DFT results

Q: What does GFN1-xTB (tight binding) give for ordered Si<sub>0.5</sub>Ge<sub>0.5</sub> (No. 44)?
A: The V/N is 23 A^3/atom.

Q: What does DFT-PBEsol give for ordered InAs<sub>0.6</sub>Sb<sub>0.4</sub> (No. 119) (-2.4% (001) biaxial strain)?
A: The perpendicular strain ε<sub>⊥</sub> along the (001) normal is 2.660 %.

Q: What does AM05 give for SrMg<sub>2</sub>N<sub>2</sub> (No. 99) (remark: without LO-TO splitting)?
A: The top zone-centre optical mode is 605 cm⁻¹.

Experiment gives CrTe (NiAs type, P63/mmc) an ordered moment of 2.45 μB (for Cr).
Q: What does DFT-PBEsol give for NiAs-type CrTe (No. 194) (FM state)?
A: The average DOS within approximately ±0.4 eV of the Fermi level is 0.654 states/eV per atom, the DOS spin polarization near E<sub>F</sub> is 36.68 % and the largest local spin magnetic moment μ<sub>spin</sub> is 3.376 μB.